Simulation summary

- RbKSn8P6O24 [R3]: HSE06 (remark: doubtful: it includes the strain energy of another functional's geometry) energy of mixing ΔE_mix (reference states: KSn4P3O12 and RbSn4P3O12, both in space group R3c) 0.754 meV/atom